First-principles data

In7Au2Ba3 (R-3m) / DFT-r2SCAN / occupation n_5p per In atom 2.4 / indium 5p band centre (filled states only, Fermi level at zero) -2.59 eV